Computed values

r²SCAN+rVV10 run on orthorhombic Rb2O2·2H2O in Immm finished: density = 3.31 g/cm³, energy above competing phases = 81 meV/atom, cohesive energy = 3.42 eV/atom
r²SCAN+rVV10 run on Y2Se2S in Immm finished: density = 4.45 g/cm³, energy above competing phases = 37 meV/atom, cohesive energy = 5.67 eV/atom
DFT (PBEsol) run on orthorhombic TbHgTl5Pb in Immm finished: density = 12.32 g/cm³, states at Fermi level = 0.43 per eV per atom
DFT (PBE) run on hexagonal Ca3AlN in P63/mmc finished: density = 2.12 g/cm³, energy above competing phases = 101 meV/atom, cohesive energy = 3.35 eV/atom, states at Fermi level = 0.53 per eV per atom
r²SCAN+rVV10 run on monoclinic Ca2ZnBr6 in Cm finished: density = 3.74 g/cm³, energy above competing phases = 63 meV/atom, cohesive energy = 3.47 eV/atom
r²SCAN+rVV10 run on monoclinic Sb2O3 in C2/m finished: density = 5.31 g/cm³, cohesive energy = 4.23 eV/atom [observed: Sb2O3 (orthorhombic, Pccn): density 5.7 g/cm³ (approximate); Sb2O3 (phase not stated): cohesive energy 4.0547 eV per atom (0 K)]
r2SCAN meta-GGA run on monoclinic Ta3O6N in Cc finished: density = 9.12 g/cm³, energy above competing phases = 53 meV/atom, cohesive energy = 7.33 eV/atom
DFT (PBEsol) run on rhombohedral V3Re3OsSi in R-3m finished: density = 14.48 g/cm³, states at Fermi level = 0.40 per eV per atom